Computed values

With transition-state theory on optB88-vdW//r2SCAN+rVV10, we obtain for the reaction C3H3N2* + H* → imidazole at a full inhibitor layer of imidazole (bound by imidazole + OH* → C3H3N2* + H2O; 3.3 per nm²) on a-HfO2 with an OH site density of 6.7 sites/nm² (1.19 nm² supercell) (remark: r2SCAN+rVV10 missed its lab check on layers' densities and losses; one patch of a glass that a learned potential made) a log10 of the rate constant of the forward reaction in s⁻¹ (250 °C) of 12.3.